Computed values

We ran r2SCAN on Sc₄ON₃ (Cmmm, #65) (nonmagnetic calculation) and found that its ΔE_f is -2.5 eV/atom. We ran r2SCAN+U on Fe2O3 (Ia-3) and found that its ΔE_f is -1.7 eV/atom. When Fe2O3 (R-3c) is measured, the formation enthalpy is -820 kJ/mol (heated to 1000 C). We ran r2SCAN on Hf₂TiN₃ (I4/mmm, #139) and found that its ΔE_f is -1.9 eV/atom. We ran r2SCAN on Y₆Te₅S (C2/m, #12) and found that its ΔE_f is -1.7 eV/atom. When BaPt₂Al (Pnma, #62) is calculated with r2SCAN, the ΔE_f is -0.9 eV/atom. When V₄S₉Br₄ (P4/nmm, #129) is calculated with r2SCAN, the ΔE_f is -0.9 eV/atom. When YSc₂N₃ (C2/m, #12) is calculated with r2SCAN, the ΔE_f is -2.0 eV/atom. When Zr₄MoC₅ (R3̄m, #166) is calculated with r2SCAN, the ΔE_f is -0.8 eV/atom.